{"formula": "orthorhombic MgMoB3", "sg": "Cmcm, No. 63", "xc": "r2SCAN", "E_f [eV per atom]": -0.28}
{"formula": "tetragonal BaNi2As2", "sg": "I4/mmm", "xc": "r2SCAN", "E_f [eV per atom]": -0.75}
{"formula": "tetragonal K2NiF5", "sg": "P4/mmm, No. 123", "xc": "r²SCAN+U", "E_f [eV per atom]": -2.57}
{"formula": "monoclinic BaSbI", "sg": "P2_1/m, No. 11", "xc": "HSE06+D3", "E_f [eV per atom]": -1.54}
{"formula": "hexagonal Lu3Si3B2H", "sg": "P-62m, No. 189", "xc": "r2SCAN", "E_f [eV per atom]": -0.58}
{"formula": "matlockite PbClF", "xc": "optB86b-vdW", "E_f [eV per atom]": -1.97, "measured": "formation enthalpy -534 kJ/mol (tetragonal)"}
{"formula": "KNa5Te2F2", "sg": "P4/mmm", "xc": "r2SCAN", "E_f [eV per atom]": -1.85}
{"formula": "hexagonal BaAuSi", "sg": "P6_3/mmc, No. 194", "xc": "r²SCAN+rVV10", "E_f [eV per atom]": -0.65}
{"formula": "orthorhombic Li4TiS3Br2", "sg": "Imm2, No. 44", "xc": "r2SCAN", "E_f [eV per atom]": -1.59}
{"formula": "langbeinite-type Rb2Mg2Cr3O12", "xc": "r²SCAN+rVV10", "E_f [eV per atom]": -2.29}
{"formula": "monoclinic NaNbO2(OH)2", "sg": "Pc, No. 7", "xc": "r2SCAN", "E_f [eV per atom]": -2.04}
{"formula": "cubic RhAsS", "sg": "P2_13, No. 198", "xc": "r²SCANh", "E_f [eV per atom]": -0.82}
{"formula": "cubic Ga2ZrCl6", "sg": "Fm-3m, No. 225", "xc": "r²SCAN+D4", "E_f [eV per atom]": -1.54}
{"formula": "rhombohedral Cd(N3)2", "sg": "R-3m, No. 166", "xc": "r2SCAN", "E_f [eV per atom]": 0.59, "measured": "Cd(N3)2 (Pbca): formation enthalpy 108 kcal/mol, or 0.669 eV/atom (298 K)"}
{"formula": "trigonal Li5Zn2P3", "sg": "P3m1, No. 156", "xc": "r2SCAN", "E_f [eV per atom]": -0.69}
{"formula": "orthorhombic PbS", "sg": "Immm, No. 71", "xc": "r2SCAN", "E_f [eV per atom]": -0.63, "measured": "PbS (Fm-3m): formation enthalpy -100.4 kJ/mol, or -0.5203 eV/atom (298 K)"}
{"formula": "tetragonal Mg6PdPt", "sg": "P4/mmm, No. 123", "xc": "r2SCAN", "E_f [eV per atom]": -0.45}
{"formula": "monoclinic LiAlH4", "sg": "P2_1/c, No. 14", "xc": "PBE0", "E_f [eV per atom]": -0.21, "measured": "LiAlH4 (monoclinic, P21/c): formation enthalpy -117 kJ/mol (298.15 K)"}
{"formula": "orthorhombic TaNbNF7", "sg": "Ima2, No. 46", "xc": "r²SCAN+rVV10", "E_f [eV per atom]": -3.04}
{"formula": "monoclinic Pt2H", "sg": "Cm, No. 8", "xc": "r²SCAN+rVV10", "E_f [eV per atom]": 0.06}
{"formula": "hexagonal Ba2NiRhBr", "sg": "P-6m2, No. 187", "xc": "r²SCAN+rVV10", "E_f [eV per atom]": -0.91}
{"formula": "hexagonal YHSe", "sg": "P-6m2, No. 187", "xc": "r²SCAN+rVV10", "E_f [eV per atom]": -1.69}
{"formula": "orthorhombic Li2CdGeS4", "sg": "Pmn2_1, No. 31", "xc": "r²SCAN+rVV10", "E_f [eV per atom]": -1.00}
{"formula": "rhombohedral GeSbTe", "sg": "R-3m, No. 166", "xc": "rev-vdW-DF2", "E_f [eV per atom]": -0.03}
{"formula": "orthorhombic Y2Ir", "sg": "Pbcm, No. 57", "xc": "r2SCAN", "E_f [eV per atom]": -0.72}
{"formula": "cubic Li4Al3Si3O12Cl", "sg": "P-43n, No. 218", "xc": "r²SCAN+rVV10", "E_f [eV per atom]": -2.98}
{"formula": "CsMo3Te3", "sg": "P63/m", "xc": "r²SCAN+rVV10", "E_f [eV per atom]": -0.61}
{"formula": "Ba2NiTiO5", "sg": "P4/mmm", "xc": "r²SCAN+rVV10", "E_f [eV per atom]": -2.75}
{"formula": "trigonal AlSiTe3", "sg": "P-31m, No. 162", "xc": "r²SCAN+rVV10", "E_f [eV per atom]": -0.33}
{"formula": "orthorhombic KHg(CN)2I", "sg": "Cmcm, No. 63", "xc": "r²SCAN+rVV10", "E_f [eV per atom]": -0.13}
{"formula": "rhombohedral Sn2SbAs", "sg": "R-3m, No. 166", "xc": "r²SCAN+rVV10", "E_f [eV per atom]": -0.03}
{"formula": "orthorhombic BaCaPd", "sg": "Pnma, No. 62", "xc": "r2SCAN", "E_f [eV per atom]": -0.47}